Computed values

MgSiO3 (space group R3c) by rigid-ion Morse (force field) → second-order elastic constant C44 77.36 GPa, νH 0.305, aggregate compressional wave velocity VP 9.424 km/s, shear sound speed (polycrystalline) 4.992 km/s, θD from elastic constants 801.7 K; vs experimental value: MgSiO3 (enstatite, Pbca): Poisson's ratio 0.22, Debye temperature 731 K (from elastic constants, from room-temperature mean sound velocity); MgSiO3 (perovskite, Pnma): longitudinal speed of sound 10.94 km/s (298 K, isotropic average), transverse speed of sound 6.58 km/s (298 K)
Ta2Pd (space group P4/nmm) by PET-MAD-S 1.6 (machine-learned potential) → second-order elastic constant C44 85.29 GPa, νH 0.362, aggregate compressional wave velocity VP 3.902 km/s, shear sound speed (polycrystalline) 1.815 km/s, θD from elastic constants 236.8 K
Ti2GaC (space group R3m) by PET-OMat-S (machine-learned potential) → second-order elastic constant C44 79.79 GPa, νH 0.224, aggregate compressional wave velocity VP 6.888 km/s, shear sound speed (polycrystalline) 4.106 km/s, θD from elastic constants 563.4 K
Cd5HgS4Se2 (space group P3m1) by Stillinger-Weber (force field) → second-order elastic constant C44 31.86 GPa, νH 0.256, aggregate compressional wave velocity VP 4.338 km/s, shear sound speed (polycrystalline) 2.484 km/s, θD from elastic constants 278.1 K
SrCrO4 (space group I4_1/amd) by PET-MAD-S 1.6 (machine-learned potential) → second-order elastic constant C44 25.27 GPa, νH 0.333, aggregate compressional wave velocity VP 5.237 km/s, shear sound speed (polycrystalline) 2.623 km/s, θD from elastic constants 352.1 K
Co2MoSi3 (space group P-4m2) by PET-OMat-S (machine-learned potential) → second-order elastic constant C44 83.02 GPa, νH 0.303, aggregate compressional wave velocity VP 6.984 km/s, shear sound speed (polycrystalline) 3.715 km/s, θD from elastic constants 517.5 K
RhSn2 (space group Fm-3m) by HISS → second-order elastic constant C44 31.97 GPa, νH 0.375, aggregate compressional wave velocity VP 4.325 km/s, shear sound speed (polycrystalline) 1.935 km/s, θD from elastic constants 236.7 K
Cd2MgSeTe2 (space group P3m1) by PET-OMAD-S (machine-learned potential) → second-order elastic constant C44 10.93 GPa, νH 0.359, aggregate compressional wave velocity VP 3.390 km/s, shear sound speed (polycrystalline) 1.589 km/s, θD from elastic constants 168.3 K